DFT results

Formula & Symmetry & Theory & Result \\
\hline
lithium manganese oxide (Li6Mn2O5) & C2, #5 & r²SCAN & magnetization M 0.00 μ_B/atom \\
cesium potassium selenide (CsKSe) & P63/mmc, #194 & r2SCAN+rVV10 & volume per atom 35.1 Å^3/atom \\
potassium lutetium bromide (K3LuBr6) & P-31c, #163 & r2SCAN+rVV10 & volume per atom 37.7 Å^3/atom \\
barium thulium nickel oxide (BaTm2NiO5) & Immm, #71 & GGA-PBE & calculated density 8.43 g/cm3; energy above the convex hull of competing phases 98 meV per atom \\
intermetallic TiCu2Zn3 & P-3m1, #164 & r²SCAN & calculated density 7.53 g/cm3; energy above the convex hull of competing phases 66 meV per atom; E_coh 2.94 eV/atom; Fermi-level density of states 0.38 per eV per atom \\
intermetallic Nb2FeCo3 & R-3m, #166 & LDA & calculated density 9.66 g/cm3; Fermi-level density of states 1.47 per eV per atom \\
beryllium molybdenum fluoride (Be2MoF6) & Amm2, #38 & r2SCAN+U & calculated density 2.39 g/cm3; energy above the convex hull of competing phases 131 meV per atom \\
copper vanadium fluoride (CuVF7) & Cmcm, #63 & r2SCAN+U & largest atom-resolved magnetic moment 0.75 Bohr magnetons; magnetization 0.00 T; lowest energy among non-FM spin configurations, referenced to FM -80 meV per magnetic atom \\
cesium nickel telluride (CsNi2Te2) & I4/mmm, #139 & r²SCAN & heat of formation -0.46 eV/atom \\
cesium lutetium oxide (CsLuO2) & R-3m, #166 & r2SCAN+rVV10 & volume per atom 17.4 Å^3/atom \\
CoTiF8 & Cm & r2SCAN+U & calculated density 3.33 g/cm3; energy above the convex hull of competing phases 35 meV per atom \\
actinium bismuth nickel oxide (AcBiNi2O6) & R3, #146 & r2SCAN+U & heat of formation -1.80 eV/atom \\